Calculated properties

| compound | symmetry | case | functional | remark | result |
|---|---|---|---|---|---|
| amorphous Al2O3 with 7.2 OH/nm² | - | reaction Mo(MeCp)(CO)2(NO) → Mo(MeCp)(CO)(NO)* + CO (Mo(MeCp)(CO)2(NO) = dicarbonyl(methylcyclopentadienyl)(nitrosyl)molybdenum) at a full inhibitor layer of acetic acid (bound by AcOH + OH* → C2H3O2* + H2O; 5.4 per nm²), less one molecule per cell,, 1.11 nm² surface unit cell | HSE06-D3(BJ)//r²SCAN+rVV10 | not checked against measurements; one patch of a glass that a learned potential made; the reference layer relaxed to a lower form; the slab has a lower form | energy of the transition state with respect to the separated reactants 2.25 eV; activation barrier from the adsorbed state 3.22 eV; shift of the transition-state energy by the inhibitor, inhibited less uninhibited surface, each at its best site 2.13 eV; reaction energy from the separated reactants to the adsorbed products 1.10 eV; overall energy change of reaction from isolated reactants to isolated products 1.29 eV |
| alpha-quartz silicon dioxide | P3221 | germanium dopant on a silicon site adjacent to a carbon dopant on a silicon site, charge +1, spin 1/2, about C1 symmetry, nucleus: C with 3 O at 1.27 to 1.28 Å, part of the defect, 2.48 Å from the atom with the most spin | PBEsol on HSE06 geometries | - | ¹³C Fermi contact term a -0.11 MHz; dipolar part of the ¹³C hyperfine interaction, (A∥ − A_iso)/2 0.90 MHz; net spin within the atom's Voronoi cell -0.002 electrons |
| [Hf(H3SiO4)(OH)4(H2O)]⁻ anion in water | - | octahedral, singlet, ligand bound by 1 O, protonated at O ×3; ligand, in any protonation state: silicate | ωB97M-V/SMD//B3LYP-D4 with no outer waters | - | IAO charge on Hf 1.68 e; IAO charge on the H3SiO4 ligand -0.77 e; average OH ligand charge (IAO) -0.52 e; intrinsic atomic orbital (IAO) charge of the aqua ligand 0.17 e; IAO partial charge of the most positively charged hydrogen atom 0.435 e |
| bixbyite In2O3 | Ia-3 | Ru on In's site, in its lowest form at each charge | r²SCAN | the supercell may bias an open shell's anisotropy; not checked against measurements | strain derivative of the formation energy in charge state 0 under tensile biaxial strain in the (001) plane 54 meV/%; minimum ∂E_form/∂ε over orientations, uniaxial tension along [110] with lateral relaxation, charge state 0 12 meV/%; rate of change of the formation energy with uniaxial-stress tensile strain along [110], q = 0, highest value over orientations 25 meV/% |
| [Mn(NH3)(H2O)5]³⁺(aq) | - | quintet complex with an octahedral structure | B3LYP-D4/C-PCM with no outer waters | - | highest vibrational wavenumber in the harmonic approximation 3796 cm^-1 |
| amorphous InGaZnO4 | - | In atom (bonded to 5 O; 2.98 Å from the defect) at an O vacancy (charge +2; the missing O was bonded to 1 In, 1 Ga and 1 Zn; nearest metals In at 2.1 Å, Ga at 2.3 Å, Zn at 2.4 Å, In at 3.0 Å and In at 3.4 Å) | HSE06 on r²SCAN geometries | such values missed their lab check, which had only other elements; a learned potential made the glass | ¹¹⁵In NQCC (C_Q) 256 MHz |
| amorphous In-Ga-Zn oxide (In:Ga:Zn = 2:2:1) | - | In atom (bonded to 5 O at 2.05 to 2.24 Å), defect-free, quenched sample 2 | r²SCAN | such values missed their lab check, which had only other elements; a learned potential made the glass; the sign means little, as η is near 1 | ¹¹⁵In NQCC (C_Q) -154 MHz; EFG asymmetry parameter η 0.93 |
| reaction RuCp2* → Ru(cyclo[CCHCHCHCH])(Cp)* + H* on Ru(0001) precovered with 3.8 NH per nm² | - | 1.59 nm² surface supercell | RPBE//rev-vdW-DF2 | the reactant is unbound in this method, so this means little | energy barrier for the surface reaction from the adsorbed initial state 1.04 eV |